DFT results

inverse Heusler Ti₂FeGa, +2.4% strain applied along the [111] axis
functional: TM
computed VBM–CBM gap: 0.00 eV

SiO₂ (space group P6₂22), +2.4% strain applied along the [0001] axis
functional: GW (G₀W₀@PBE)
computed VBM–CBM gap: 8.67 eV
observed: unstrained SiO2 (phase not stated): band gap = 9.0 eV (300 K)